Calculated properties

| formula | space group | case | functional | result |
|---|---|---|---|---|
| NaSmTe₂ | R-3m, #166 | - | r2SCAN+rVV10 and r2SCAN | mean energy of the longitudinal polar phonons 21 meV |
| Chevrel-phase YMo₆S₈ | - | - | DFT-r2SCAN | average on-site IFC (Y) 52 N/m; average on-site IFC (Mo) 336 N/m; average on-site IFC (S) 158 N/m |
| ilmenite-type TlSbO3 | R-3 | holes | r2SCAN + spin-orbit coupling | thermopower at 600 K for a doping level of 1e+18 cm⁻³ 572 μV/K; thermopower at 600 K for a doping level of 1e+19 cm⁻³ 376 μV/K; thermopower at 600 K for a doping level of 1e+20 cm⁻³ 193 μV/K; thermopower at 600 K for a doping level of 1e+21 cm⁻³ 94 μV/K |
| MgSO₄ | Pnma, #62 | at 600 K | DFT-r2SCAN | median free path of the heat carriers 13 nm; median group velocity vg of the heat carriers 3.2 km/s; τ_median of heat-conducting phonons 4.4 ps |